DFT results

HSE06 gives Al2CuSe3I (space group P1) a formation enthalpy of -0.79 eV atom⁻¹.
r2SCAN+U gives GaMnBaF7 (space group C2/c) a max. atomic moment of 4.24 μ_B, a Js of 0.00 T and a ferromagnetic stabilization energy relative to the lowest competing magnetic order of -6 meV per magnetic atom.
the bands' velocities (r2SCAN, with PBEsol's spin-orbit correction) gives HfGe2 (space group Cmcm) a r2SCAN plasma energy including any spin-orbit correction of 3.58 eV.
r2SCAN gives the (331) surface of BaPt2 (space group Fd-3m) a work function Φ of 2.83 eV.
Boltzmann equation in the hybrid HSE06 gives Al2BeSiN4 (space group I-42m) (temperature: 300) an average κL at 300 K (HSE06, BTE) of 114.08 W/(m·K), a lattice thermal conductivity along the least conductive direction at 300 K (BTE, HSE06) of 107.74 W/(m·K), a HSE06 Boltzmann-transport lattice thermal conductivity anisotropy (highest/lowest direction) at 300 K of 1.18, a mean frequency-normalised phonon linewidth at 300 K from HSE06 Boltzmann transport of 0.24 % and an off-diagonal fraction κOD/κL at 300 K from phonon Boltzmann transport at the HSE06 level of 0.24 %.
Meep, on r2SCAN predicts that double perovskite ReYBa2O6 has a WGP ER (λ = 365 nm) of 2.8 dB and an optical transmission through the wire-grid polarizer (WGP) at 365 nm of 91 %.
r2SCAN predicts that WV7 (space group R-3m) has a formation enthalpy of -0.02 eV atom⁻¹.
r2SCAN+U predicts that CdAg2O4 (space group I41/amd) has a formation enthalpy of -0.43 eV atom⁻¹.
r2SCAN gives the (211) surface of MoNb2B2 (space group P4/mbm) a specific surface energy of 3.28 J m⁻².
r2SCAN gives Sc2ZnS4 (space group Fd-3m) a K0 of 82 GPa.
Boltzmann equation in the hybrid HSE06 predicts that rhombohedral zinc germanate has an off-diagonal fraction κOD/κL at 300 K from phonon Boltzmann transport at the HSE06 level of 8.24 %, a κ_lat anisotropy (most conductive over least conductive direction) at T = 300 K in HSE06 of 1.93, a HSE06 lattice thermal conductivity along the least conductive direction at 300 K of 5.23 W/(m·K), a HSE06 average phonon linewidth-to-frequency ratio at 300 K of 1.4 % and an average κL at 300 K (HSE06, BTE) of 6.85 W/(m·K).
r2SCAN predicts that HfCdN2 (space group P3m1) has a shear modulus μ of 64 GPa and an elastic modulus of 171 GPa.
r2SCAN+U predicts that Al2Fe2Sb2O9 (space group Pbam) has a shear modulus μ of 63 GPa and an elastic modulus of 157 GPa.
r2SCAN+U+rVV10 gives Ti2GeO6 (space group P42/mnm) a cell volume per atom of 10.0 Å^3/atom.
r2SCAN predicts that Pr3TiSb5 (space group P63/mcm) has a κ-weighted median phonon MFP (r2SCAN, BTE, 300 K) of 13.3 nm and a four-phonon contribution to the total scattering rate of heat-carrying phonons at 300 K (BTE, r2SCAN) of 7.0 %.
r2SCAN gives delafossite CoPdO2 (space group R-3m) a cell volume per atom of 10.2 Å^3/atom.